Computed values

With LDA, we obtain for MnPt2Ni4 (C2/m) a density of states within about 0.2 eV of the Fermi level of 1.551 states/eV per atom, a spin polarisation near the Fermi level of -34.50 % and a largest spin moment on one atom of 3.296 μB.

With PBEsol, we obtain for ErCoC (P42/mmc) (+1.6% uniaxial deformation along [100]) a density of states within about 0.2 eV of the Fermi level of 1.941 states/eV per atom, a spin polarisation near the Fermi level of -76.48 %, a largest spin moment on one atom of 2.669 μB, an energy relative to the unstrained cell of 3.689 meV/atom and a uniaxial stress, positive in tension of 5.147 GPa.

With HSE03, we obtain for Co2Ag2Ni (I4mm) a density of states within about 0.2 eV of the Fermi level of 0.369 states/eV per atom, a spin polarisation near the Fermi level of -40.94 % and a largest spin moment on one atom of 2.091 μB.

Calculations on WC-type RuB (at a pressure of 6 GPa) with SOGGA yield a density of states within about 0.2 eV of the Fermi level of 0.255 states/eV per atom and a mean Fermi velocity of 6.993 10⁵ m/s.

With PBEsol, we obtain for Sr2WAgO6 (C2/m) a density of states within about 0.2 eV of the Fermi level of 0.302 states/eV per atom.

Calculations on HfZrTa2NbC5 (Imm2) ((001) biaxial strain, ε = -1.5%) with PBEsol yield a density of states within about 0.2 eV of the Fermi level of 0.313 states/eV per atom, an energy relative to the unstrained cell of 10.71 meV/atom and a mean in-plane stress, positive in tension of -10.13 GPa.

Calculations on IrAg2CuAl4 (P3m1) with vdW-DF-cx yield a density of states within about 0.2 eV of the Fermi level of 0.224 states/eV per atom.

With r²SCAN, we obtain for CrRu5Si4 (P4/mmm) (remark: not the ground state) a density of states within about 0.2 eV of the Fermi level of 0.269 states/eV per atom, a shear modulus (Hill average) of 118.2 GPa, a Young's modulus (Hill average) of 308.4 GPa, an elastic constant C11 of 486.8 GPa, an elastic constant C12 of 157.3 GPa and an elastic constant C13 of 155.9 GPa.